DFT results

Q: What does r²SCAN+rVV10 give for TaPbO4 [Cc, #9]?
A: The mean atomic volume is 13 Å3/atom.

Q: What does r²SCAN+U give for NiLiNa2SbO5 [P-1, #2]?
A: The mean atomic volume is 11 Å3/atom.

Q: What does r2SCAN give for CaPt(CN)2 [R-3m]?
A: The ΔEf is -0.4 eV per atom.

Q: What does r2SCAN give for LaCN2F [Cmcm, #63]?
A: The mean atomic volume is 13 Å3/atom.

Q: What does PBEsol+DMFT at 600 K give for manganese(II) bicarbonate (Mn(HCO3)2) [C2/c, #15] (double counting: following, kelvin: 600)?
A: The DMFT magnetic-ion character of the band-edge states (lesser of the two edge values, 0 if there is no gap or a broad band defines it) is 1 % and the mean long-time local moment on manganese in dynamical mean-field theory is 4.9 Bohr magnetons.

Q: What does r2SCAN give for UKRb2F6 [P2_1/c, #14]?
A: The ΔEf is -3.3 eV per atom.

Q: What does r2SCAN give for Fe2Ni [P-3m1]?
A: The ΔEf is 0.0 eV per atom.

Task: estimate the GW (G0W0@r²SCAN) result for RaP2F12 [P-1, #2] (start: r²SCAN).
Answer: computed band gap 13.1 eV